First-principles data

Compound  Symmetry  System  Method  Surface energy of the most stable (210) termination in the Ge-rich limit [J m⁻²]  Work function of the most stable (210) termination in the Ge-rich limit [eV]
ZrCuGe  Pnma  face: (2 1 0), rich: Ge  r²SCAN  1.36  4.74